Calculated properties

| Compound | Symmetry | Method | Result |
|---|---|---|---|
| Co₂NbAs₃ | #166 | r2SCAN+rVV10 | D_calc 8.01 g cm⁻³; decomposition energy (negative if stable) 190 meV atom⁻¹; E_coh per atom 4.56 eV/atom; total density of states (TDOS) at E_F 0.68 per eV per atom |
| SnGeC | Cmmm | r2SCAN | D_calc 4.92 g cm⁻³; E_coh per atom 4.82 eV/atom; total density of states (TDOS) at E_F 0.014 per eV per atom |